First-principles data

At the r2SCAN+rVV10 level, the etch step (*O)3Si(OH) + HF(g) + HF(g) → (*O)2SiF(OH) + *OH + HF(g) (HF breaking the Si-O back bond, with a second HF as the proton's relay) on amorphous SiO2 terminated with free OH groups at 1.4 per nm² (at the Si that starts bonded to O at 1.62, O at 1.63, O at 1.65 and O at 1.66 Å, whose 1.66 Å bond breaks, 1.45 nm² cell) (remark: this method missed its lab check on barriers; a higher saddle may lie on the way; one patch of a glass that a learned potential made; one site of one small amorphous model; the surface is metastable, as it has a lower form) shows a TS energy relative to isolated reactants of -0.42 eV and a transition-state energy relative to the adsorbed products of 2.19 eV.
According to r2SCAN+rVV10, the reaction Mo(CO)6 → Mo(CO)5* + CO at a full inhibitor layer of bis(dimethylamino)dimethylsilane (bound by SiMe2(NMe2)2 + H* → SiC4H12N* + C2H7N; 1.8 per nm²), less one molecule per cell, on amorphous Al2O3 with 7.2 OH per 100 Å² of surface (1.11 nm² cell) (remark: not checked against measurements; an unconfirmed saddle; one patch of a glass that a learned potential made; the slab has a lower form) has an ETS relative to the separated reactants of 0.28 eV and an activation barrier from the adsorbed state of 1.07 eV.
At the HSE06-D3(BJ)//r2SCAN+rVV10 level, the reaction N-H* + MoO2Cl2 → N-MoO2Cl* + HCl at a full inhibitor layer of benzenethiol (bound by PhSH + NH2* → C6H5S* + NH3; 3.4 per nm²), less one molecule per cell, on amorphous Si3N4 with 4.3 NH2 and 4.3 NH per 100 Å² of surface (1.16 nm² cell) (remark: not checked against measurements; its edge-sharing tetrahedra may be unusually reactive; one patch of a glass that a learned potential made; the slab has a lower form) shows an ETS relative to the separated reactants of 0.12 eV and an activation barrier from the adsorbed state of 1.36 eV.
At the rev-vdW-DF2//r2SCAN+rVV10 level, the reaction Hf(NMe2)4 → C8H23HfN4* + H* (by C-H scission; Hf(NMe2)4 = tetrakis(dimethylamido)hafnium) at a full inhibitor layer of hexamethyldisilazane (bound by SiMe3(NHSiMe3) → Si2C6H18N* + ½ H2; 1.9 per nm²) on pristine Ru(0001) (1.57 nm² cell) (remark: not checked against measurements; other bonds change too) shows an ETS relative to the separated reactants of 0.31 eV, an activation barrier from the adsorbed state of 0.84 eV, a shift of the transition-state energy by the inhibitor, inhibited less uninhibited surface, each at its best site of 3.15 eV and a reaction energy with the products still adsorbed, referenced to the separated reactants of -0.56 eV.
At the optB88-vdW//r2SCAN+rVV10 level, the reaction Mo(MeCp)(CO)2(NO) → O* + C8H7MoNO2* (Mo(MeCp)(CO)2(NO) = dicarbonyl(methylcyclopentadienyl)(nitrosyl)molybdenum) at a full inhibitor layer of acetylacetone (enol) (bound by Hacac → C5H7O2* + ½ H2; 2.7 per nm²) on pristine W(110) (1.48 nm² cell) (remark: not checked against measurements; the top may be a constrained point on the way into the layer) shows an ETS relative to the separated reactants of 0.30 eV.
According to r2SCAN+rVV10, the reaction [C5H7O2]* + Ru(PhEt)(Et-chd) → [C5H7O2]Ru(PhEt)* + Et-chd (Ru(PhEt)(Et-chd) = (1-ethyl-1,4-cyclohexadiene)(ethylbenzene)ruthenium) at a full inhibitor layer of acetylacetone (enol) (bound by Hacac → C5H7O2* + ½ H2; 3.4 per nm²) on bare TiN(100) (1.78 nm² cell) (remark: not checked against measurements; from a constrained structure, not a true saddle) has an ETS relative to the separated reactants of 4.48 eV and an activation barrier from the adsorbed state of 5.18 eV.
At the optB88-vdW//r2SCAN+rVV10 level, the reaction [C6H13S]* + HfCp(NMe2)3 → NMe2* + [C6H13S]Hf(C5H5)(NMe2)2 (HfCp(NMe2)3 = (cyclopentadienyl)tris(dimethylamido)hafnium) at a full inhibitor layer of hexanethiol (bound by HexSH → C6H13S* + ½ H2; 6.1 per nm²) on pristine Cu(111) (1.48 nm² cell) (remark: not checked against measurements; a structure isn't fully relaxed; a surface atom is drawn up, over an unknown barrier; from a constrained structure, not a true saddle) shows an ETS relative to the separated reactants of 2.48 eV and an activation barrier from the adsorbed state of 3.14 eV.
At the optB88-vdW//r2SCAN+rVV10 level, the reaction O-H* + HfCpCl3 → O-HfCl3* + CpH (HfCpCl3 = trichloro(cyclopentadienyl)hafnium) at a full inhibitor layer of bis(dimethylamino)dimethylsilane (bound by SiMe2(NMe2)2 + H* → SiC4H12N* + C2H7N; 1.7 per nm²), less one molecule per cell, on amorphous HfO2 with 6.7 OH per 100 Å² of surface (1.19 nm² cell) (remark: not checked against measurements; a higher saddle may lie on the way; an unconfirmed saddle; one patch of a glass that a learned potential made; other bonds change too) shows an ETS relative to the separated reactants of -0.89 eV, an activation barrier from the adsorbed state of 0.42 eV and a shift of the transition-state energy by the inhibitor, inhibited less uninhibited surface, each at its best site of 0.28 eV.